monoclinic Ni₃PtGe₄ in Pm, point defect Cu_{Ni} (site 2 of 3), 16.7% Cu | MS0 | N(E) within ~0.4 eV of EF: 0.328 states/eV per atom